monoclinic Ga6PN3Sb2 [Cm] | SevenNet-0 (machine-learned potential) | polycrystalline shear modulus in the Voigt-Reuss-Hill approximation 12.76 GPa | E_VRH 34.60 GPa | Γ-point frequency of the computational cell's topmost phonon branch 437.3 cm⁻¹ | isotropic Poisson ratio (VRH) 0.355 | longitudinal sound speed in the polycrystalline material 3.379 km/s | transverse acoustic velocity vT in polycrystalline form 1.601 km/s